{"compound": "Zr2S3Se", "space_group": "P3m1", "method": "PBE+D3(BJ)", "electron band mass [m₀]": 0.55}
{"compound": "ordered Zr₀.₇₅Hf₀.₂₅O₂", "space_group": "P4/mmm, tetragonal", "system": "6 GPa", "method": "DFT-LDA", "electron band mass [m₀]": 0.75}
{"compound": "ordered MgS₀.₂Te₀.₈", "space_group": "R3m, rhombohedral", "method": "DFT-LDA", "electron band mass [m₀]": 0.21}
{"compound": "LuGaO3", "space_group": "Cm", "method": "PBE+D4", "electron band mass [m₀]": 0.40}
{"compound": "Au₇InO₄", "space_group": "C2/m, monoclinic", "system": "+1% isotropic strain within the (100) plane", "method": "DFT (PBE)", "electron band mass [m₀]": 0.72}
{"compound": "Sc2InAlO6", "space_group": "P-6m2", "system": "at 16 GPa", "method": "DFT-LDA", "electron band mass [m₀]": 0.63}
{"compound": "PbZrO3", "space_group": "Amm2", "method": "DFT-LDA", "electron band mass [m₀]": 0.33}
{"compound": "ordered LiTa₀.₅Nb₀.₅O₃", "space_group": "R3, rhombohedral", "method": "DFT-LDA", "remark": "doubtful", "electron band mass [m₀]": 1.30}
{"compound": "ordered Ga₀.₂₅Sc₀.₂₅In₀.₅N", "space_group": "Cm, monoclinic", "method": "DFT (PBEsol)", "electron band mass [m₀]": 0.14}
{"compound": "ZrTi3O8", "space_group": "Cm", "system": "-3% biaxial strain in the (100) plane, other dimensions held", "method": "revPBE", "electron band mass [m₀]": 1.68}
{"compound": "GeC3O8", "space_group": "C2", "system": "+3% uniaxial strain along [100]", "method": "DFT (PBEsol)", "electron band mass [m₀]": 0.87}
{"compound": "Ba4PbTi5O15", "space_group": "P4/mmm", "method": "r2SCAN meta-GGA", "electron band mass [m₀]": 0.67}
{"compound": "MgPb₂Se₂Te", "space_group": "P3̄m1, trigonal", "system": "+0.8% axial strain in the [0001] direction", "method": "DFT (PBEsol)", "electron band mass [m₀]": 0.20}
{"compound": "InAl2P3", "space_group": "P3m1", "system": "-3.6% biaxial strain in the (0001) plane", "method": "DFT (PBEsol)", "electron band mass [m₀]": 0.33}
{"compound": "Al₂GaN₃", "space_group": "P3m1, trigonal", "system": "-0.75% isotropic strain within the (101̄0) plane", "method": "GLLB-SC", "electron band mass [m₀]": 0.27}
{"compound": "ordered Sn₀.₅Ge₀.₅Se", "space_group": "Pmc2₁, orthorhombic", "system": "-2% axial strain in the [100] direction", "method": "GLLB-SC", "electron band mass [m₀]": 0.28}
{"compound": "BrCl₂CsPb", "space_group": "P4/mmm, tetragonal", "method": "DFT (PBEsol)", "electron band mass [m₀]": 0.20}
{"compound": "ordered MgS₀.₅Se₀.₅", "space_group": "P4/mmm, tetragonal", "system": "-0.75% axial strain in the [110] direction", "method": "DFT (PBE)", "electron band mass [m₀]": 0.31}
{"compound": "yttrium orthoaluminate (YAlO₃)", "space_group": "I4/mcm, tetragonal", "method": "mBJ", "electron band mass [m₀]": 0.74}
{"compound": "Mg6S2Se3Te", "space_group": "P3m1", "method": "DFT (PBEsol)", "electron band mass [m₀]": 0.21}
{"compound": "ordered PbZr₀.₅Hf₀.₅O₃", "space_group": "Pmm2, orthorhombic", "system": "-2% isotropic strain within the (001) plane", "method": "r2SCAN meta-GGA", "electron band mass [m₀]": 0.33}
{"compound": "BaNbAsO6", "space_group": "P312", "method": "SCAN", "electron band mass [m₀]": 0.73}
{"compound": "ordered In₀.₈₇₅Al₀.₁₂₅P₀.₇₅As₀.₂₅", "space_group": "Pm, monoclinic", "method": "DFT-LDA", "electron band mass [m₀]": 0.05}
{"compound": "Mg7ZnO8", "space_group": "P2/m", "system": "at 3 GPa", "method": "PBE+D3(BJ)", "electron band mass [m₀]": 0.34}